SrFe4Si6 (I-42m) by r²SCAN => electron occupation of the 3d subshell per iron atom 7.0, barycentre of the filled part of the Fe 3d band referenced to the Fermi energy -2.06 eV, electron occupation of the 3p subshell per silicon atom 2.8, barycentre of the filled part of the Si 3p band referenced to the Fermi energy -3.46 eV
V4Y3GdO16 (No. 21) by r2SCAN shifted to the HSE06 gap => refractive index na at 589 nm 2.20, b-axis refractive index at 589 nm 2.02, c-axis refractive index at 589 nm 2.02
K2Ca2Ge2O7 (P-31m) by r²SCAN => cell volume per atom 14.5 Å3/atom
InMg (No. 51) by r²SCAN => imaginary part of the interband dielectric function at 3 eV 5.6, imaginary part of the interband dielectric function at 5 eV 1.0
Ir2Sc2O7 (No. 227) by r²SCAN => R(450 nm) 21 %, R(550 nm) 16 %, R(633 nm) 14 %, R(650 nm) 13 %
MnNb8 (No. 139) by r²SCAN => minimum niobium–manganese bond distance d_min 2.81 Å, nearest-neighbour Nb–Nb distance 2.81 Å
Ga2RhBa (No. 63) by r²SCAN => average Bader charge of Ba 1.19 e, average Bader charge of Rh -1.10 e, average Bader charge of Ga -0.05 e
TmH3 (No. 165) by r²SCAN => E_f -0.73 eV atom⁻¹
KMnAlF6 (Pnma) by r2SCAN+U => electron occupation of the 3p subshell per potassium atom 6.0, occupied K 3p band centre relative to the VBM -12.24 eV, electron occupation of the 3d subshell per manganese atom 5.1, occupied Mn 3d band centre relative to the VBM -1.78 eV, electron occupation of the 3p subshell per aluminum atom 0.5, occupied Al 3p band centre relative to the VBM -6.12 eV
Ni2GdO4 (No. 15) by HSE => largest magnitude of the magnetisation integrated over one Gd-centred atomic sphere 6.88 μB, largest magnitude of the magnetisation integrated over one Ni-centred atomic sphere 1.66 μB
C6HCl4NO2 (No. 2) by r2SCAN+rVV10 => electron occupation of the 2p subshell per nitrogen atom 1.8, occupied N 2p band centre relative to the VBM -8.21 eV, electron occupation of the 3p subshell per chlorine atom 5.0, occupied Cl 3p band centre relative to the VBM -3.19 eV
BaCaBi (I4/mmm) by r2SCAN+rVV10 => R(450 nm) 41 %, R(550 nm) 37 %, R(633 nm) 34 %, R(650 nm) 33 %